Calculated properties

crystal, symmetry, case, method, remark, magnetization M [μB/atom]
MnCoAs, "Pmm2, #25", "(100) slab, thickness t = 8.8 Å", PBEsol, -, 1.08
Fe6SnGe2Si3, P3m1, -, r2SCAN, -, 0.89
W6CoIr, Pm-3, -, LDA, -, 0.11
MnFe, "Pm-3m, #221", "(110) slab, thickness t = 5.9 Å", LDA, -, 1.46
MnZnOTe, "P3m1, #156", -, PBE, -, 1.25
ZrTiCoSi2, "I-4m2, #119", "(100) slab, thickness t = 5.7 Å", r2SCAN, -, 0.41
Co3B, "Pnma, #62", "(010) slab, thickness t = 9.8 Å", PBEsol, -, 0.92
CoPtCu, "P3m1, #156", "(11-20) slab, thickness t = 6.6 Å", PBEsol, -, 0.75
Ni, -, "film with its surfaces parallel to the (111) planes, ca. 12 Å thick, outermost nickel exchanged for iron", PBE, -, 1.29
NiSi2, -, "film with its surfaces parallel to the (111) planes, ca. 9 Å thick, outermost silicon exchanged for tungsten", PBEsol, doubtful, 0.46
FeCoB, Ima2, "(010) surface, 5.0 Å film", PBEsol, -, 1.05
PtPdCo2, "Pmmm, #47", "(110) slab, thickness t = 6.5 Å", r2SCAN+rVV10, -, 1.25